DFT results

methylated amorphous SiO2 (a model of SiOCH), with 2.8 Si-CH3 and 1.4 OH per nm², reaction O-H* + Ru(tmm)(CO)3 → O-Ru(CO)3(tmm·H)* (Ru(tmm)(CO)3 = tricarbonyl(trimethylenemethane)ruthenium) at a full inhibitor layer of methanesulfonic acid (bound by MeSO3H + OH* → CH3SO3* + H2O; 0.7 per nm²), 1.45 nm² cell, gas at 10 Pa; transition-state theory on HSE06-D3(BJ)//r2SCAN+rVV10 (remark: not checked against measurements; one patch of a glass that a learned potential made; the product can fall back, so it assumes a further step that takes 1 s; the slab may have a lower form; with estimated vibrations); log10 of the net turnover frequency in s⁻¹ at 150 °C, neglecting competing reactions -27.1; log10 of the net turnover frequency in s⁻¹ at 250 °C, neglecting competing reactions -24.5; log10 of the net turnover frequency in s⁻¹ at 350 °C, neglecting competing reactions -22.8
a-InGaZnO4 at a low density of 5.53 g/cm³, O atom (bonded to 1 In, 1 Ga and 1 Zn; 3.21 Å from the defect) at an O vacancy holding two H (charge +2; as one H on metal and a hydroxyl; the missing O was bonded to 2 In and 2 Zn; nearest metals In at 1.9 Å, In at 2.1 Å, Zn at 2.4 Å, Zn at 3.1 Å and Ga at 3.6 Å); r²SCAN (remark: not checked against measurements; a learned potential made the glass; without the cell's charged background, about 0.2 eV higher per unit of positive charge; with the core hole its sign may differ); O 1s binding energy shift without final-state effects, relative to the O average in the defect-free film 0.33 eV; initial-state O 1s core-level shift (CLS) from the same atom's binding energy in the pristine structure 0.21 eV